- pair of neutral Fe and Os atoms in vacuum, state: lowest found, energy reference: free atoms: scalar-relativistic ωB97M-V (remark: not checked against measurements; lacks spin-orbit coupling, which matters here) interaction energy at a separation of 1 Å 133.1 eV, interaction energy at a separation of 1.1 Å 78.22 eV, interaction energy at a separation of 1.2 Å 45.27 eV, interaction energy at a separation of 1.3 Å 25.83 eV, interaction energy at a separation of 1.4 Å 14.56 eV, interaction energy at a separation of 1.5 Å 8.194 eV
- pair of neutral C and Sr atoms in vacuum, state: lowest found, energy reference: free atoms: scalar-relativistic MP2 (remark: not checked against measurements) interaction energy at a separation of 0.9 Å 68.66 eV, interaction energy at a separation of 1 Å 41.39 eV, interaction energy at a separation of 1.1 Å 25.06 eV, interaction energy at a separation of 1.2 Å 15.32 eV, interaction energy at a separation of 1.3 Å 9.433 eV, interaction energy at a separation of 1.4 Å 5.755 eV